{"formula": "Cs₂ZnSnS₄", "sg": "C2/c", "case": "(001) surface plane", "xc": "r²SCAN+rVV10", "valence band maximum below the vacuum level [eV]": 4.71}